formula  case  functional  surface deformation energy [eV]  adsorbate strain energy (distortion/interaction analysis) [eV]  interaction energy of the deformed adsorbate and surface [eV]  nonlocal dispersion contribution to the adsorption energy [eV]
Zr(NMe2)4 adsorbed on Si(110), with one H on each top Si atom  non-dissociative adsorption, θ = 0.80 nm⁻²  r2SCAN+rVV10  0.01  0.10  -0.68  -0.51